Calculations on PbSn2Po3 (space group Immm, No. 71) with r²SCAN+rVV10 yield a small-sphere absorption in water over the 400–700 nm range of 6.4 μm²/μm³ and a small-sphere absorption in water over the 700–1350 nm range of 1.3 μm²/μm³. Calculations on MgIn3Ga (space group P-1, No. 2) with DFT-r2SCAN yield a Ga NQCC (absolute value) of 10.0 MHz and a position of the highest-frequency peak in the gallium NQR spectrum of 5.16 MHz. Calculations on cubic zinc chloroborate boracite with DFT-r2SCAN yield a calculated band gap of 5.66 eV. With DFT-r2SCAN, we obtain for Mg5In4 (space group P63/mcm) a mean Bader charge on magnesium atoms of 1.40 e and a mean Bader charge on indium atoms of -1.74 e. Calculations on ScNb2Ru3 (space group P4/mmm) with DFT-r2SCAN yield a heat of formation of -0.47 eV atom⁻¹. With DFT-r2SCAN, we obtain for FrOCN (space group Ima2) a calculated lowest direct bandgap of 4.61 eV, a calculated SOC-corrected band gap of 4.50 eV and a calculated lowest direct energy gap with spin–orbit effects of 4.50 eV. Calculations on C6H16N6O6 (space group P2_1/c, No. 14) with r²SCAN+rVV10 yield a heat of formation of -0.57 eV atom⁻¹. With r²SCAN+rVV10, we obtain for C4H9N4Sb (space group P-1, No. 2) an energy above the convex hull of 255 meV per atom, a cohesive energy of 4.10 eV atom⁻¹, a density of 2.12 g/cc and a formation enthalpy with spin-orbit coupling of 0.006 eV atom⁻¹. With DFT-r2SCAN, we obtain for Fe5Ir (space group Cmmm, No. 65) a PDOS(E_F) of iron 3d orbitals per eV per atom of Fe of 0.44 and a PDOS(E_F) of iridium 5d orbitals per eV per atom of Ir of 0.32. Calculations on GdIr2 (space group Fd-3m, No. 227) with DFT-r2SCAN yield an electronic DOS at the Fermi energy of 0.45 per eV per atom. With DFT-r2SCAN, we obtain for Ta5Fe3 (space group P63/mcm) a V/N of 15.4 Å³/atom. With DFT-HSE06, we obtain for Sr3PtBi2 (space group Pnma, No. 62) a calculated band gap of 0.21 eV. Calculations on TlNpVBr6 (space group P-31c, No. 163) with r²SCAN+U+rVV10 yield a Np-projected spin moment magnitude from a calculation with spin-orbit coupling of 3.63 μ_B and a V-projected spin moment magnitude from a calculation with spin-orbit coupling of 2.58 μ_B. Calculations on TlBa2F8 (space group Imm2, No. 44) with DFT-r2SCAN yield a total m_s (with SOC) of 1.00 μB per formula unit. Calculations on BaScZn10 (space group Pmmm, No. 47) with DFT-r2SCAN yield a V/N of 17.6 Å³/atom. Calculations on Mn7CrO16 (space group P2/m) with r²SCAN+U yield a modulus of elasticity in shear of 72.0 GPa, an E of 178 GPa, a Poisson's coefficient ν of 0.24, a density of 4.35 g/cc, a K of 112 GPa and a universal anisotropic index of 0.52.